Q: What does dielectric-dependent range-separated hybrid r2SCAN give for free-standing 2H-WTe2 monolayer with an adsorbed Ti atom (remark: a charge is only barely stable; such values missed their lab check)?
A: The (2+/1+) double donor level above the valence band is 0.02 eV, the (2+/1+) double donor level below the conduction band is 1.88 eV and the defect level ε(+2/+1) with respect to the vacuum level is -5.18 eV.

Q: What does r2SCAN+rVV10 give for Cr substitutional at the Zr site of freestanding single-layer 1T-ZrS2 (remark: a shallow level, mostly set by the cell's size; depends on the cell's size; one charge is never the lowest in HSE06 (negative U); such values missed their lab check)?
A: The (0/1-) acceptor level above the valence band is 0.20 eV, the (0/1-) acceptor level below the conduction band is 1.34 eV and the defect level ε(0/-1) with respect to the vacuum level is -6.60 eV.

Q: What does DFT-r2SCAN give for a substitutional Os impurity at the Al site (Os_Al) in corundum (aluminum oxide) (net spin moment: 2 μB for charge +1, 1 μB for charge 0) (remark: this method missed its lab check)?
A: The (1+/0) donor level above the valence band is 2.85 eV and the (1+/0) donor level below the conduction band is 4.30 eV.

Task: estimate the G₀W₀@r2SCAN + r2SCAN relaxation energies result for a K interstitial defect (K_i) in ZrSiO4 (zirconium silicate) in I41/amd, tetragonal (remark: a lower state may be missing; the carriers may be the host's own; the host's gap may be too narrow; the carriers probably lie mostly on the host's atoms; not converged with the cell's size; not checked against measurements).
Answer: (1+/0) donor level above the valence band 5.72 eV

Task: estimate the r2SCAN+rVV10 + SOC result for a vacancy of Sn in free-standing monolayer 1T-SnS2 (remark: such values missed their lab check).
Answer: (1-/2-) double acceptor level above the valence band 2.12 eV, (1-/2-) double acceptor level below the conduction band -0.17 eV and defect level ε(-1/-2) with respect to the vacuum level -4.99 eV

Task: estimate the DFT-HSE06 result for a complex of O at a substitutional site and Al at a substitutional site (O_C–Al_C) in diamond (carbon) (lowest-energy configuration for each charge state).
Answer: (0/1-) acceptor level above the valence band 2.96 eV, pressure coefficient of the energy separation from the VBM up to the (0/-1) level -2 meV/GPa and shift per unit pressure of the (0/-1) trap depth measured from the conduction band edge, EC − ET 7 meV/GPa

Q: What does rev-vdW-DF2 give for P on In's site in free-standing monolayer InSe (remark: its spin or shape changed in this method; such values missed their lab check)?
A: The (2+/1+) double donor level above the valence band is -0.03 eV, the (2+/1+) double donor level below the conduction band is 1.49 eV, the defect level ε(+2/+1) with respect to the vacuum level is -6.19 eV, the (1+/0) donor level above the valence band is 0.33 eV, the (1+/0) donor level below the conduction band is 1.13 eV and the defect level ε(+1/0) with respect to the vacuum level is -5.83 eV.

Task: estimate the DD-RSH-CAM result for As on Ge's site in Ge4Se3S in P-1 (an ordered alloy, on the 2i site with 1 S + 2 Se neighbours at a mean 2.53 Å) (remark: this method missed its lab check).
Answer: (1+/1-) transition level above the valence band 0.91 eV and (1+/1-) transition level below the conduction band 0.50 eV

Q: What does DFT-HSE06 give for a N interstitial defect (N_i) in cubic STO (remark: a lower state may be missing; the host's gap is unsure; this method missed its lab check)?
A: The (3+/2+) triple donor level above the valence band is 1.32 eV, the (3+/2+) triple donor level below the conduction band is 2.01 eV, the (0/1-) acceptor level above the valence band is 2.18 eV and the (0/1-) acceptor level below the conduction band is 1.15 eV.

Task: estimate the DFT-r2SCAN result for a substitutional Ir impurity at the Zr site (Ir_Zr) in baddeleyite (zirconium dioxide) (lowest-energy configuration for each charge state) (remark: the spin is unsure; not checked against measurements).
Answer: (1+/0) donor level above the valence band 1.23 eV, pressure coefficient of the energy separation from the VBM up to the (+1/0) level 0 meV/GPa and shift per unit pressure of the (+1/0) trap depth measured from the conduction band edge, EC − ET 1 meV/GPa

Q: What does r2SCAN with HSE06 band edges give for a substitutional Pt impurity at the Si site (Pt_Si) in alpha-quartz silica (remark: spin-orbit coupling matters here, and is left out; less sure for a partly filled d or f shell; a charge may not be stable; an unsure finite-size correction; the carriers may be the host's own; the host's gap may be too narrow)?
A: The (2+/1+) double donor level above the valence band is 0.15 eV and the (2+/1+) double donor level below the conduction band is 7.65 eV.

Q: What does r2SCAN+rVV10 give for the In_B–H_ad complex in free-standing monolayer h-BN (remark: such values missed their lab check)?
A: The (1+/0) donor level above the valence band is -0.51 eV, the defect level ε(+1/0) with respect to the vacuum level is -6.55 eV, the (0/1-) acceptor level above the valence band is 2.45 eV and the defect level ε(0/-1) with respect to the vacuum level is -3.59 eV.

Task: estimate the DD-RSH-CAM result for interstitial Ti in AlSb in F-43m (remark: a lower state may be missing; spin-orbit coupling matters here, and is left out; a less sure level; may be too deep; less sure for a partly filled d or f shell; this method missed its lab check).
Answer: (1+/0) donor level above the valence band 1.67 eV and (1+/0) donor level below the conduction band 0.12 eV

Task: estimate the DFT-HSE06 result for a Ta interstitial defect (Ta_i) in ordered InAs0.25P0.75 in P-43m, cubic (ordered phase of the alloy) (remark: a lower state may be missing; spin-orbit coupling matters here, and is left out; less sure for a partly filled d or f shell; a charge may not be stable; this method missed its lab check).
Answer: (4+/3+) transition level above the valence band 0.39 eV, (4+/3+) transition level below the conduction band 0.76 eV, (3+/2+) triple donor level above the valence band 0.57 eV and (3+/2+) triple donor level below the conduction band 0.57 eV

Task: estimate the r2SCAN+rVV10 + SOC result for vanadium on W's site in free-standing monolayer WSe2 (2H) under 2% biaxial compression (remark: a carrier spreads over the cell; such values missed their lab check).
Answer: (0/1-) acceptor level above the valence band 0.42 eV, (0/1-) acceptor level below the conduction band 1.00 eV and defect level ε(0/-1) with respect to the vacuum level -4.60 eV

Task: estimate the r2SCAN+rVV10 result for substrate-free 1L-GaS with one adsorbed Ti atom (remark: such values missed their lab check).
Answer: (2+/1+) double donor level above the valence band 0.22 eV, (2+/1+) double donor level below the conduction band 2.59 eV, defect level ε(+2/+1) with respect to the vacuum level -6.28 eV, (1+/0) donor level above the valence band 1.00 eV, (1+/0) donor level below the conduction band 1.81 eV and defect level ε(+1/0) with respect to the vacuum level -5.49 eV